First-principles data

PBEsol predicts that ordered Ge0.5Si2.5C (P3m1, no. 156) has a density of states within about 0.2 eV of the Fermi level of 0.264 states/eV per atom.
SCAN predicts that PtSi2 (Fm-3m, no. 225) has a density of states within about 0.4 eV of the Fermi level of 0.267 states/eV per atom.
HSE06 gives the (110) surface of MgScRhPd (F-43m) (8.9 Å film) a computed band gap of 0.00 eV.
LDA predicts that a neutral O vacancy (next to 2 Ru and 1 W) in NbWRu2O8 (Pmmm, no. 47) (36-atom supercell) has a density of states within about 0.4 eV of the Fermi level of 0.604 states/eV per atom.
PBEsol predicts that a (001) film of ScZr8 (around 9 angstroms thick, outermost scandium swapped out for hafnium) has a work function of 4.00 eV.
r2SCAN predicts that Ir6Rh6Ti3Al (Fmm2, no. 42) has a density of 14.34 g/cm³, a mean distance to the nearest neighbour of 2.677 Å, a lattice constant a of 7.655 Å, a lattice constant b of 7.674 Å, a lattice constant c of 15.31 Å and a mean distance from Al to its 12 nearest neighbours of 2.704 Å.
mBEEF gives ordered Ge0.125Si0.875 (R-3m, no. 166) (biaxially strained by +0.8% in the (0001) plane ({111} in cubic notation)) a density of states within about 0.4 eV of the Fermi level of 0.469 states/eV per atom.
HSE06+BSE predicts that spinel CdAl2O4 (Fd-3m, no. 227) has a refractive index at 589 nm with excitons of 1.895.